Mg_In in Al4 As1 In1 Sb4 (space group #160) (substitution level 1/4) was studied in SevenNet-0 (machine-learned potential), where its ΔE_sub equals -0.53 eV. Within DFT-PBEsol, P_N (5-fold site) in N5 Nb4 (space group #87) (substitution level 1/20) is found to have a ΔE_sub of 2.93 eV. Au substituting for Pd (13-fold site) in Zr3Pd2Zn (space group P4mm) (1 in 8) was studied in DFT-PBEsol, where its ΔE_sub equals 0.28 eV. Within BLYP, Co_Ta (10-fold site) in ditantalum silicide (Ta2Si) (space group #62) (substitution level 1/16) (remark: doubtful: it includes the strain energy of another functional's geometry) is found to have a ΔE_sub of 0.80 eV. Within SevenNet-l3i5 (machine-learned potential), O_S in Ge1 In2 S1 Te2 (space group #107) (substitution level 1/5) is found to have a ΔE_sub of -1.32 eV. As_Zn in ordered chalcopyrite zinc tin phosphide (substitution level 1/8) was studied in DFT-r2SCAN, where its ΔE_sub equals 3.34 eV. Within r2SCAN+SOC, Se_Te (site 6 of 6) in Cd2 Te3 Zn1 (space group #1) (substitution level 1/12) (remark: doubtful: it includes the strain energy of another functional's geometry) is found to have a ΔE_sub of -0.38 eV. Within SevenNet-0 (machine-learned potential), Cu_Au in Au2 Ba1 Ca2 (space group #139) (substitution level 1/10) is found to have a ΔE_sub of 1.55 eV.